{"formula": "PtNiCu₂", "sg": "No. 12", "xc": "PBE", "density of states at the Fermi energy [states/eV per atom]": 0.590, "⟨vF⟩ [10⁵ m/s]": 4.593}